PBE0-D3(BJ)/SMD//B3LYP-D4 gives the aqueous cleavage of the Ge-Ge bond of Ge(OH)3-GeH3 (a cluster model of germanium) by F⁻ (3 further explicit waters, etchant at 1 mol/L, associative path) (remark: this method missed its lab check; ωB97M-V's barriers for Ge and SiGe are far above those from measured etch rates) a Gibbs energy barrier at 25 °C (largest rise from the reactants or any minimum reached first) of 124.5 kJ/mol and a log10 of the Eyring rate per bond in s⁻¹ (25 °C, 1 mol/L of etchant) of -9.0.
PBE0-D3(BJ)/SMD//B3LYP-D4 gives SiH$_{2}$(OH)–SnH$_{3}$ + H2O (aqueous Si–Sn cleavage, SiGeSn cluster model) (3 further explicit waters, in pure water, direct path with no adduct) (remark: this method missed its lab check) a Gibbs energy barrier at 25 °C (largest rise from the reactants or any minimum reached first) of 55.8 kJ/mol and a log10 of the Eyring rate per bond in s⁻¹ (25 °C, in pure water) of 3.0.
r²SCAN-D4/SMD//B3LYP-D4 predicts that the cleavage of the In–P bond by HF in water for the InCl$_{2}$(H$_{2}$O)-PH$_{2}$ cluster model of InP (3 further explicit waters, etchant at 1 mol/L, an alternative to the lowest path found, a path on which the metal first binds the new group) (remark: this method missed its lab check; rough, as a constrained structure stands in for a saddle; the metal has fewer neighbors than in many solids, so may react far more easily than its film; the metal may hold too few waters; ωB97M-V's barriers on metals are below measured ones) has a Gibbs energy barrier at 25 °C (largest rise from the reactants or any minimum reached first) of 50.8 kJ/mol.
r²SCAN-D4/SMD//B3LYP-D4 predicts that the aqueous cleavage of the Si-O bond of Si(CH2SiH3)(OH)2-OSiH3 (a cluster model of a low-k film or a silane's monolayer) by HF2⁻ (3 further explicit waters, etchant at 1 mol/L, associative path) (remark: this method missed its lab check; a lower path may exist) has a Gibbs energy barrier at 25 °C (largest rise from the reactants or any minimum reached first) of 61.2 kJ/mol and a log10 of the Eyring rate per bond in s⁻¹ (25 °C, 1 mol/L of etchant) of 2.1.
PBE0-D3(BJ)/SMD//B3LYP-D4 predicts that the aqueous cleavage of the Si-O bond of Si(CH2NH2)(OH)2-OSiH3 (a cluster model of a low-k film or a silane's monolayer) by water (helped by H3PO4) (3 further explicit waters, etchant at 1 mol/L, associative path) (remark: this method missed its lab check) has a Gibbs energy barrier at 25 °C (largest rise from the reactants or any minimum reached first) of 57.3 kJ/mol and a log10 of the Eyring rate per bond in s⁻¹ (25 °C, 1 mol/L of etchant) of 2.8.
DLPNO-CCSD(T)/CBS//B3LYP-D4 plus ωB97M-V/SMD solvation predicts that the aqueous cleavage of the Si-C bond of Si(OH)3-CH2NH2 (a cluster model of a low-k film, as made or after a plasma) by F⁻ (3 further explicit waters, etchant at 1 mol/L, associative path) (remark: this method missed its lab check) has a Gibbs energy barrier at 25 °C (largest rise from the reactants or any minimum reached first) of 113.4 kJ/mol and a log10 of the Eyring rate per bond in s⁻¹ (25 °C, 1 mol/L of etchant) of -7.1.
LC-ωPBE-D3(BJ)/SMD//B3LYP-D4 gives the aqueous cleavage of the Hf-O bond of Hf(OH)3-OSi(OH)3 (a cluster model of a silicate of Hf) by acid hydrolysis with H3O⁺ (3 further explicit waters, etchant at 1 mol/L, hydrolysis) (remark: this method missed its lab check; the metal has fewer neighbors than in many solids, so may react far more easily than its film; the metal may hold too few waters; ωB97M-V's barriers on metals are below measured ones; forms with a further bridge, which can be much lower, were left out) a Gibbs energy barrier at 25 °C (largest rise from the reactants or any minimum reached first) of 62.8 kJ/mol and a log10 of the Eyring rate per bond in s⁻¹ (25 °C, 1 mol/L of etchant) of 1.8.
r²SCAN-D4/SMD//B3LYP-D4 predicts that the H2NCH2CH2NH2-assisted aqueous reaction Si(NHSiH$_{3}$)$_{2}$(OH)-NHSiH$_{3}$ + H2O (Si–N cleavage, silicon nitride cluster model) (3 further explicit waters, etchant at 1 mol/L, associative path) (remark: this method missed its lab check; ωB97M-V's Si-N barriers are far below those from measured etch rates) has a Gibbs energy barrier at 25 °C (largest rise from the reactants or any minimum reached first) of 60.0 kJ/mol and a log10 of the Eyring rate per bond in s⁻¹ (25 °C, 1 mol/L of etchant) of 2.3.
LC-ωPBE-D3(BJ)/SMD//B3LYP-D4 gives the cleavage of the Ge–Si bond by HF in water for the GeH(SiH$_{3}$)$_{2}$-SiH$_{3}$ cluster model of SiGe (3 further explicit waters, etchant at 1 mol/L, direct path with no adduct) (remark: this method missed its lab check; ωB97M-V's barriers for Ge and SiGe are far above those from measured etch rates) a Gibbs energy barrier at 25 °C (largest rise from the reactants or any minimum reached first) of 195.2 kJ/mol and a log10 of the Eyring rate per bond in s⁻¹ (25 °C, 1 mol/L of etchant) of -21.4.
r²SCAN-D4/SMD//B3LYP-D4 gives the aqueous oxidation of the Ge-Si bond of GeH2(OH)-SiH3 (a cluster model of SiGe) by peracetic acid (3 further explicit waters, etchant at 1 mol/L, multistep oxidation) (remark: this method missed its lab check; ωB97M-V's barriers for Ge and SiGe are far above those from measured etch rates) a Gibbs energy barrier at 25 °C (largest rise from the reactants or any minimum reached first) of 66.9 kJ/mol and a log10 of the Eyring rate per bond in s⁻¹ (25 °C, 1 mol/L of etchant) of 1.1.
LC-ωPBE-D3(BJ)/SMD//B3LYP-D4 gives the aqueous cleavage of the Si-O bond of Si(OH)3-OB(OH)3⁻ (a cluster model of borosilicate glass) by water (3 further explicit waters, in pure water, an alternative to the lowest path found, associative path) (remark: this method missed its lab check) a Gibbs energy barrier at 25 °C (largest rise from the reactants or any minimum reached first) of 109.6 kJ/mol.
PBE0-D3(BJ)/SMD//B3LYP-D4 predicts that ethylenediamine-promoted Si–O bond hydrolysis of the SiO$_{2}$ cluster model Si(OH)$_{3}$-OSi(OH)$_{3}$ in water (3 further explicit waters, etchant at 1 mol/L, an alternative to the lowest path found, associative path) (remark: this method missed its lab check) has a Gibbs energy barrier at 25 °C (largest rise from the reactants or any minimum reached first) of 53.5 kJ/mol.